Calculated properties

NiPt3O6 (space group Pbam) by r2SCAN+U → largest atomic moment 1.73 μB, magnetisation 0.00 T, lead of parallel spins over the best other order -4 meV per magnetic atom
Ni5Pd4 (space group I4/mmm) by r²SCAN → largest atomic moment 0.98 μB, magnetisation 0.56 T, size of the spin polarisation at Fermi level 78 %, lead of parallel spins over the best other order 63 meV per magnetic atom
Pr3RuCl3 (space group Pnma) by r2SCAN+rVV10 (remark: 4f moments left out; the magnetic order is undecided) → largest atomic moment 0.14 μB, magnetisation 0.03 T, size of the spin polarisation at Fermi level 23 %
LiAg3O4 (space group Cmmm) by r²SCAN → largest atomic moment 0.21 μB, magnetisation 0.00 T, size of the spin polarisation at Fermi level 0.00 %, lead of parallel spins over the best other order -4 meV per magnetic atom
Y4CoGe8 (space group Pmm2) by r²SCAN (remark: the magnetic order is undecided) → largest atomic moment 0.42 μB, magnetisation 0.00 T, size of the spin polarisation at Fermi level 0.00 %, lead of parallel spins over the best other order -4 meV per magnetic atom
Sc2V3Si4 (space group P21/c) by r²SCAN → largest atomic moment 0.57 μB, magnetisation 0.00 T, size of the spin polarisation at Fermi level 0.00 %
GaCrO3 (space group C2/c) by r2SCAN+U → largest atomic moment 2.44 μB, magnetisation 0.00 T, lead of parallel spins over the best other order -5 meV per magnetic atom
Fe8O9 (space group P-1) by r2SCAN+U → largest atomic moment 3.95 μB, magnetisation 0.00 T, lead of parallel spins over the best other order -49 meV per magnetic atom
SrV4O10 (space group P-1) by r²SCAN (remark: the magnetic order is undecided) → largest atomic moment 0.56 μB, magnetisation 0.12 T, lead of parallel spins over the best other order 0.0 meV per magnetic atom
gamma-TiAl by r²SCAN (remark: the magnetic order is undecided) → largest atomic moment 0.40 μB, magnetisation 0.00 T, size of the spin polarisation at Fermi level 0.00 %, lead of parallel spins over the best other order -1 meV per magnetic atom
LiBa2Fe2N3 (space group C2/c) by r²SCAN → largest atomic moment 2.48 μB, magnetisation 0.00 T, lead of parallel spins over the best other order -435 meV per magnetic atom
Sc7Ni2Te2 (space group Imm2) by r²SCAN (remark: the magnetic order is undecided) → largest atomic moment 0.09 μB, magnetisation 0.03 T, size of the spin polarisation at Fermi level 9 %, lead of parallel spins over the best other order 1 meV per magnetic atom
ScFe3Si2 (space group Pmmn) by r²SCAN → largest atomic moment 2.77 μB, magnetisation 0.75 T, size of the spin polarisation at Fermi level 4 %
CaCuV2O7 (space group P2/c) by r2SCAN+U (remark: the magnetic order is undecided) → largest atomic moment 0.71 μB, magnetisation 0.00 T, lead of parallel spins over the best other order -1 meV per magnetic atom
Zr4Co2In5 (space group P2/m) by r2SCAN+rVV10 → largest atomic moment 1.05 μB, magnetisation 0.00 T, size of the spin polarisation at Fermi level 0.00 %, lead of parallel spins over the best other order -34 meV per magnetic atom
Fe13Rh3 (space group P4/mmm) by r²SCAN → largest atomic moment 3.04 μB, magnetisation 2.30 T, size of the spin polarisation at Fermi level 49 %, lead of parallel spins over the best other order 142 meV per magnetic atom